Calculated properties

r2SCAN meta-GGA gives AuAsF₄ (No. 31) (remark: doubtful: it includes the strain energy of another functional's geometry) a formation energy of -1.5 eV per atom.
HSE06 hybrid DFT predicts that yttrium niobium selenide (YNbSe₄) (No. 15) (+2.25% equibiaxial strain in (100), other strain components zero) has a computed band gap of 0.6 eV.
r2SCAN meta-GGA predicts that TiNbMo₆ intermetallic (No. 123) ([110], [001] shear strain component = +1.5%) has a density of states within about 0.2 eV of the Fermi level of 0.580 states/eV per atom, an energy relative to the unstrained cell of 0.811 meV/atom and a shear stress of 1.057 GPa.
HSE06 hybrid DFT gives AlGa4NP4 (R3m) (-3% biaxial strain in the (0001) plane) a strain normal to the (0001) plane of 1.411 %.
r2SCAN meta-GGA gives zirconium tungsten nitride (Zr₂W₂N₃) (No. 12) (+0.8% strain applied along the [100] axis) a lattice constant a of 10.89 Å, a lattice constant b of 3.082 Å, a lattice constant c of 5.475 Å, a density of 11.31 g/cm³, a mean distance to the nearest neighbour of 2.176 Å and a shortest distance from W to its first shell of neighbours of 2.127 Å.
GGA-PBEsol predicts that Ag4AlGa (Pmc21) has a formation energy of -0.1 eV per atom.
DFT-LDA gives potassium lithium antimonide (K₂LiSb) (No. 63) a computed band gap of 0.8 eV.
PET-MAD-S 1.6 (machine-learned potential) predicts that beryllium copper hafnium telluride (BeCu₂HfTe₄) (No. 82) has a shear modulus (Hill average) of 12.70 GPa, a Young's modulus (Hill average) of 35.41 GPa, an elastic constant C11 of 64.28 GPa, an elastic constant C12 of 50.10 GPa, an elastic constant C13 of 50.29 GPa and an elastic constant C33 of 72.18 GPa.
HSE06 hybrid DFT gives calcium hafnium nitride (CaHfN₂) (No. 129) (remark: doubtful) a mean electron effective mass of 0.35 electron masses.
r2SCAN meta-GGA gives platinum lead phosphide (Pt₅PbP) (No. 123) (-2.4% (110) biaxial strain) a strain normal to the (110) plane of 2.173 %.
DFT-LDA gives mercury tin sulfide (HgSnS) (No. 63) (remark: doubtful: it includes the strain energy of another functional's geometry) a formation energy of -0.2 eV per atom.
rev-vdW-DF2 gives SnS3 (P21/m) (at 1.5 GPa) a volume of 23 Å³ per atom.
v2-sregTM predicts that NbWGe₂Si₂ (No. 12) (under 2.5 GPa pressure) has a density of states within about 0.2 eV of the Fermi level of 0.254 states/eV per atom.
HSE06+D3 predicts that Zr₂SOH₂Br₂ (No. 6) ([100], [010] shear strain component = +1.2%) has a computed smallest direct gap of 3.597 eV, a median energy of the optical transitions of 7.096 eV, an energy relative to the unstrained cell of 0.564 meV/atom and a shear stress of 0.859 GPa.
rSCAN gives zinc-blende Si₀.₅Ge₀.₅ (+2% strain applied along the [001] axis) a mean electron effective mass of 0.27 electron masses.
r²SCAN+rVV10 predicts that Te₂Se (No. 186) (under uniaxial strain of +3% in the [0001] direction, other dimensions fixed) has an energy relative to the unstrained cell of 2.248 meV/atom and a uniaxial stress, positive in tension of 0.769 GPa.